crystal; symmetry; case; theory; lowest optical phonon at the zone centre (negative if imaginary) [cm⁻¹]
LiNbO3-type ZnSnO3; R3c; +3% biaxial strain in the (11-20) plane, other dimensions held; PBEsol; 84.84